DFT results

dicobalt hexacarbonyl tert-butylacetylene adsorbed on bare AlN(10-10), coverage 0.59 per nm², intact / r2SCAN+rVV10 (remark: at best metastable, as a reacted form is lower in r2SCAN+rVV10) / shortest bond length between an Co atom of the adsorbate and an Al atom of the surface: 2.62 Å / shortest bond length between an O atom of the adsorbate and an Al atom of the surface: 1.97 Å / shortest bond length between an C atom of the adsorbate and an N atom of the surface: 1.38 Å / maximum change in Co–C bond length upon adsorption: 0.168 Å / largest change in d(Co–Co) from the free to the adsorbed molecule: 0.157 Å / maximum change in C–O bond length upon adsorption: 0.127 Å